Q: What does DFT-r2SCAN give for the (101) facet of Al₄FeSc₂Ge₂ (I4/mmm, no. 139) (7.8 Å film)?
A: The mean density of states in a window of roughly ±0.2 eV centred on EF is 0.548 states/eV per atom.

Q: What does v2-sregTM give for the (001) facet of ZnRh₂ (I4/mmm, no. 139) (5.5 Å film)?
A: The computed E_gap is 0.00 eV.

Task: estimate the DFT-r2SCAN result for the (100) facet of TiSi₂C₃ (Imm2, no. 44) (9.4 Å film).
Answer: surface formation energy 2.31 J/m^2

Q: What does HSEsol give for the (100) facet of Mo₆WNb₂ (C2/m, no. 12) (6.1 Å film)?
A: The computed E_gap is 0.00 eV.

Q: What does DFT-PBEsol give for the (010) facet of CsHS₂O₇ (P1̄, no. 2) (7.6 Å film)?
A: The computed E_gap is 5.56 eV.

Q: What does DFT-r2SCAN give for Y substituting for Cr in C40 CrSi2 (P6222) (5.56% Y)?
A: The lattice parameter a is 4.433 angstrom, the c lattice constant is 6.338 angstrom, the average distance from the dopant site to its 10 nearest neighbors is 2.635 angstrom and the relative change in mean atomic volume is 3.425 %.

Task: estimate the DFT-r2SCAN result for an Ir_Pt center (site 1 of 3) in PtS (P4₂/m, no. 84) (1 in 16).
Answer: total spin moment per cell 1 μ_B and maximum atom-resolved spin moment 0.635 μ_B

Q: What does DFT-PBEsol give for the (101) facet of SnCoTi₄ (P4/mcc, no. 124) (4.0 Å film)?
A: The surface formation energy is 1.71 J/m^2.

Q: What does DFT-HSE06 give for the (0001) surface of CaMg3Cu3 (P63/m) (8.4 Å film) (remark: doubtful: it includes the strain energy of another functional's geometry)?
A: The surface formation energy is 0.80 J/m^2.

Q: What does DFT-HSE06 give for a Se_Te center in Li₈N₂Te (I4₁md, no. 109) (1 in 4)?
A: The computed width of the largest electronic gap close to EF is 3.271 eV and the computed ε(lowest unoccupied) − ε(highest occupied) is 3.271 eV.

Task: estimate the DFT (LDA) result for the (110) surface of BaSrTe2 (P4/mmm) (10.2 Å film) (remark: doubtful: it includes the strain energy of another functional's geometry).
Answer: surface formation energy 0.37 J/m^2

Task: estimate the r²SCAN+SOC result for the (10-11) surface of ThCd2 (P6/mmm) (8.0 Å film).
Answer: mean density of states in a window of roughly ±0.2 eV centred on EF 0.839 states/eV per atom

Q: What does DFT-r2SCAN give for the (110) facet of W₂NbGe₂Si₄ (I4mm, no. 107) (4.6 Å film)?
A: The surface formation energy is 2.01 J/m^2.

Task: estimate the DFT-r2SCAN result for Hg₂Cd₃Se₂Te₃ (Cm, no. 8).
Answer: lattice parameter a 15.02 angstrom, unit-cell parameter b 4.544 angstrom and c lattice constant 11.07 angstrom

Task: estimate the DFT-r2SCAN result for Mn₃Cr₂V (P4/mmm, no. 123).
Answer: lattice parameter a 2.815 angstrom and c lattice constant 8.438 angstrom

Task: estimate the DFT-r2SCAN result for a Ru_V center in V₂Y₂O₇ (Fd3̄m, no. 227) (1 in 8).
Answer: substitution energy E_sub 4.48 eV